beta-magnesium silicide, r2SCAN-optimized structure by G0W0@PBE -> calculated direct gap E_g^dir 2.42 eV [experiment: smallest direct gap = 2.27 eV (antifluorite, E0 transition at k = 0, tentative assignment, electroreflectance)]